- gas-phase reaction Ga(OEt)3 + H2S → Ga(OEt)2(SH) + EtOH: r2SCAN-D4//PBE0-D3(BJ) (remark: not checked against measurements; the saddle lies below the separated products; the reactants first form a complex; the barrier from the reactants' complex may be much higher) activation enthalpy at 298 K (one step, from separated reactants) -36.1 kJ/mol
- one chromium atom on an unsupported 1H-WSe2 monolayer with a pair of selenium vacancies stacked directly above one another in the two faces, where it lands: r2SCAN+rVV10 (remark: this method missed its lab check) distance from the sheet's mid-plane 2.18 Å
- H interstitial in amorphous In-Sn-O (In:Sn = 9:1), charge -1, with H bonded to In at 1.90 Å, In at 1.97 Å, and 2.52 Å from the nearest O: r²SCAN (remark: a learned potential made the glass; this method's wavenumbers just missed their lab check) highest harmonic wavenumber of H 1496 cm-1, Bader charge of H -0.47 e
- Mo thermal ALD on Mo(321) with MoF6 as the precursor and SiH4 as the co-reactant, doses: 10 Pa for 2 s then 100 Pa for 10 s, with 5 s purges: a mean-field microkinetic model on rev-vdW-DF2 (worse than guessing on published processes) (remark: this model missed its lab check; every site acts as a step edge in the model; some by-products' volatility is assumed; by-products leave only because the model's crowding weakens their binding; self-limited growth) net Mo growth per cycle (100 °C) 1.6 atoms/nm², net Mo growth per cycle (200 °C) 9.2 atoms/nm², net Mo growth per cycle (300 °C) 9.3 atoms/nm², net Mo growth per cycle (400 °C) 9.4 atoms/nm²
- beta-gallium(III) oxide [C2/m, monoclinic], C–H defect pair (C_O–H_i), charge +1, at a 3-fold site of O, C1 symmetry, local vibrational mode: the highest of 4, mainly a stretch of O-H: HSE06 at r2SCAN's lattice (remark: rough, as the stretch pulls hard on its neighbours) harmonic wavenumber (80-site cell, one k-point) 2429 cm-1
- Cl atom transfer from adsorbed SiClF2 to the Si-terminated Mo5Si3(110) surface, leaving SiF2*: optB88-vdW//rev-vdW-DF2 (remark: the same calculation in rev-vdW-DF2 missed its lab check) activation barrier from the adsorbed reactant 0.34 eV
- 2H-MoSe2 [P63/mmc], Mg on Mo's site, in the growth that favours it most, with chemical potentials relative to the elements of -2.88 eV for Mg and -2.13 eV for Mo: r2SCAN+rVV10 with HSE06 band edges (remark: not checked against measurements) formation energy with Fermi level at valence band top (charge 0) 3.54 eV, formation energy with Fermi level at valence band top (charge -1) 3.89 eV, formation energy with Fermi level at valence band top (charge -2) 4.88 eV, formation energy with Fermi level in mid gap 3.19 eV
- bare HfO2(001) (monoclinic, rearranged, 0.9 HBr adsorbed per nm²), 1.05 nm² cell: r2SCAN+rVV10 number of broken back bonds in the cell 0.0